Compound; Symmetry; System; Method; Mean nearest-neighbour distance [Å]; Film thickness measured between the outermost atomic centers [Å]; Smallest interatomic separation [Å]
NbRhCoGa; F-43m; (110) surface plane, 8.6 Å film; GGA-PBEsol; 2.499; 6.608; 2.389
Rb2AuCl; R-3m; (10-10) surface plane, 5.4 Å film; HSE; 3.305; 4.066; 3.201